RPA@r²SCAN gives NbV<sub>3</sub>W<sub>2</sub> in P3m1 a mixing enthalpy with respect to P-3m1 V<sub>2</sub>W and P-3m1 Nb<sub>2</sub>W of 17.57 meV/atom.